Simulation summary

Crystal  System  Theory  Remark  Initial-state O 1s binding energy relative to the average for oxygen in the defect-free film [eV]  O 1s binding energy shift without final-state effects, relative to the same atom in the absence of the defect [eV]
amorphous In-Ga-Zn-O (In:Ga:Zn = 1:2:1)  O atom (bonded to 2 In and 2 Ga; 3.27 Å from the defect) at an O vacancy (charge 0; the missing O was bonded to 1 In, 2 Ga and 1 Zn; nearest metals In at 1.4 Å, Ga at 1.8 Å, Zn at 2.5 Å, Ga at 2.5 Å and Ga at 3.5 Å)  r2SCAN meta-GGA  not checked against measurements; a learned potential made the glass; with the core hole its sign may differ  0.42  0.24
non-crystalline InGaZnO₄ formed by cooling at 3 kelvin per picosecond  O atom (neighbours Ga at 1.88 Å (which has 4 O), Zn at 2.00 Å (3 O), Zn at 2.10 Å (4 O), In at 2.18 Å (5 O); 2.97 Å from the defect) at an O vacancy (charge +2; the missing O was bonded to 1 In, 1 Ga and 2 Zn; nearest metals Zn at 2.2 Å, In at 2.5 Å, Ga at 2.7 Å, Zn at 3.0 Å and In at 3.5 Å)  r2SCAN meta-GGA  not checked against measurements; a learned potential made the glass; includes a lasting rearrangement of the glass; without the cell's charged background, about 0.2 eV higher per unit of positive charge; with the core hole its sign may differ  0.95  0.64